{"compound": "m-HfO2", "system": "point defect Rh_{Hf}, charge -1, atom: Hf with 7 O at 2.06 to 2.24 Å, 3.8 Å from the defect", "method": "HSE06 ΔSCF on r²SCAN geometries", "remark": "such values missed their lab check, which had only other elements; the frozen core may make Hf's shifts 10 to 20% too large", "Hf 4f core-level binding energy shift from the defect-free crystal [eV]": -0.42}